Crystal & System & Method & Remark & Result \\
\hline
free-standing (11$\bar{2}$0) film of 12 cation layers cut from hexagonal (P-3m1) La$_2$O$_3$ & bare slab, Miller indices for a 3.9 × 3.9 × 6.1 Å cell & r2SCAN+rVV10 & not checked against measurements & mean bond length in cation layer 1 (counted from the surface, mean of both faces) 2.330 Å; mean bond length in cation layer 2 (counted from the surface, mean of both faces) 2.465 Å; mean bond length in cation layer 3 (counted from the surface, mean of both faces) 2.454 Å; mean bond length in cation layer 4 (counted from the surface, mean of both faces) 2.444 Å; mean bond length in cation layer 5 (counted from the surface, mean of both faces) 2.450 Å; mean bond length in cation layer 6 (counted from the surface, mean of both faces) 2.451 Å \\
self-standing TiO$_2$(210) film of 4 cationic layers derived from the bulk brookite structure & indexed in a 9.2 × 5.4 × 5.1 Å basis, double-sided H$_2$O adsorption, 7 per side per 73 Å² cell & r2SCAN+rVV10 & not checked against measurements & mean bond length in cation layer 1 (counted from the surface, mean of both faces) 1.943 Å; mean bond length in cation layer 2 (counted from the surface, mean of both faces) 1.944 Å \\
freestanding (112)-oriented tetragonal Hf$_{0.5}$Zr$_{0.5}$O$_2$ (P42/nmc) thin film with a thickness of 8 cation layers & planes indexed in a 3.6 × 3.6 × 5.2 Å lattice, alternating hafnium and zirconium planes, 2 F replacing oxygen at each of 1 site(s) per 37 Å² per face & r2SCAN+rVV10 & not checked against measurements; it may have no barrier to the lower form; only metastable & mean bond length in cation layer 1 (counted from the face with the higher vacuum level) 2.067 Å; mean bond length in cation layer 2 (counted from the face with the higher vacuum level) 2.112 Å; mean bond length in cation layer 3 (counted from the face with the higher vacuum level) 2.147 Å; mean bond length in cation layer 4 (counted from the face with the higher vacuum level) 2.134 Å; mean bond length in cation layer 5 (counted from the face with the higher vacuum level) 2.130 Å; mean bond length in cation layer 6 (counted from the face with the higher vacuum level) 2.159 Å \\